crystal, theory, remark, result
YNi2(111)/hexagonal MoS2(0001) interface, r2SCAN+rVV10 with HSE06 band edges, this method failed a lab check: a barrier's change between two metals on one substrate, electron barrier 0.57 eV; hole barrier 0.88 eV
Fm-3m MgO(100) on Pmn21 Cu2ZnSiS4(010), r2SCAN+rVV10 with HSE06 band edges, -, valence offset (film less substrate) -0.72 eV; conduction offset (film less substrate) 3.27 eV
Mo(110)/PbF2(111) interface, r2SCAN+rVV10, -, spacing 1.64 Å
CuSe2(010)/Cu2HgGeS4(110) interface, r2SCAN+rVV10 with HSE06 band edges, this method failed a lab check: a barrier's change between two metals on one substrate, electron barrier 0.23 eV; hole barrier 0.85 eV